BaZnAs$_2$ (I4/mmm, #139) by r2SCAN+rVV10 -> Fermi-level density of states 0.13 per eV per atom
Li3PaPu2Se6 (C2/m) by r²SCAN -> Fermi-level density of states 0.70 per eV per atom
GdAuZn$_2$ (Cmcm, #63) by r²SCAN -> Fermi-level density of states 0.64 per eV per atom
Ir2TiSn (I4/mmm) by r²SCAN -> Fermi-level density of states 0.15 per eV per atom
Hf$_3$Ti$_4$Sn$_2$ (C2/m, #12) by r²SCAN -> Fermi-level density of states 0.59 per eV per atom
1T-tantalum diselenide (P$\bar{3}$m1, #164) by r2SCAN+rVV10 -> Fermi-level density of states 0.53 per eV per atom
La$_3$In$_2$ (P4/mbm, #127) by r²SCAN -> Fermi-level density of states 1.03 per eV per atom
Zr$_4$Co$_3$Ir (Pmmm, #47) by r²SCAN -> Fermi-level density of states 0.58 per eV per atom
SrCaAgGe (F$\bar{4}$3m, #216) by r²SCAN -> Fermi-level density of states 0.54 per eV per atom
Nb$_4$RuIr$_3$ (Pmmm, #47) by r²SCAN -> Fermi-level density of states 0.83 per eV per atom
Sr$_2$PdCuGa$_4$ (Amm2, #38) by r²SCAN -> Fermi-level density of states 0.41 per eV per atom
LaGaSi (Pmma, #51) by r²SCAN -> Fermi-level density of states 0.24 per eV per atom
AuSb (Fm$\bar{3}$m, #225) by r²SCAN -> Fermi-level density of states 0.47 per eV per atom
Mg11Co2 (I-43m) by r²SCAN -> Fermi-level density of states 0.32 per eV per atom
VRhPt (C2/m, #12) by r²SCAN -> Fermi-level density of states 0.57 per eV per atom
MgRuB$_2$ (Pnma, #62) by r²SCAN -> Fermi-level density of states 0.23 per eV per atom
Ca6Pt3Ag (P21/m) by r²SCAN -> Fermi-level density of states 0.47 per eV per atom
Cr$_2$V$_4$Se$_9$ (C2/c, #15) by r²SCAN -> Fermi-level density of states 0.31 per eV per atom
AgAuAl (P$\bar{6}$m2, #187) by r²SCAN -> Fermi-level density of states 0.30 per eV per atom
HfTe (P4/nmm) by r2SCAN+rVV10 -> Fermi-level density of states 0.56 per eV per atom
LaPd2Au3 (P6/mmm) by r²SCAN -> Fermi-level density of states 0.24 per eV per atom
Er$_{11}$In$_6$Si$_4$ (I4/mmm, #139) by r²SCAN -> Fermi-level density of states 0.44 per eV per atom
Ba$_8$BiP$_4$ (C2/m, #12) by r2SCAN+rVV10 -> Fermi-level density of states 0.18 per eV per atom
La3Ir2Ge7 (Cmmm) by r²SCAN -> Fermi-level density of states 0.51 per eV per atom
Mg$_8$Ga$_3$Sn$_3$ (P$\bar{1}$, #2) by r²SCAN -> Fermi-level density of states 0.37 per eV per atom
SrMg$_3$Pd (P2$_1$/m, #11) by r²SCAN -> Fermi-level density of states 0.45 per eV per atom
La$_5$Ni$_2$Bi (I4/mcm, #140) by r²SCAN -> Fermi-level density of states 0.89 per eV per atom
Ni$_2$PdPt$_6$ (C2/m, #12) by r²SCAN -> Fermi-level density of states 0.77 per eV per atom
K$_2$Cu$_2$Te$_5$ (Cmcm, #63) by r2SCAN+rVV10 -> Fermi-level density of states 0.073 per eV per atom
Mn$_6$Co$_5$Rh (Immm, #71) by r²SCAN -> Fermi-level density of states 0.77 per eV per atom
TaPt$_2$Cu$_2$ (C2/m, #12) by r²SCAN -> Fermi-level density of states 0.24 per eV per atom
TiVGaC (P$\bar{3}$m1, #164) by r²SCAN -> Fermi-level density of states 0.34 per eV per atom